Nb at Hf's lattice site in an m-HfO2(010) stack between TiN(001) electrodes, 3.1 Å from the electrode's outer plane at interface 1, in the monoclinic HfO2, at a site bonded to 7 O, 9.4×10¹³ per cm² by LAK (remark: one site in one model; includes another atom's leaving its site; includes a wider rearrangement of the stack; another form of the defect shifts it differently; only its sign was checked against measurements) → electron barrier shift (positive for an increase in effective work function) 0.21 eV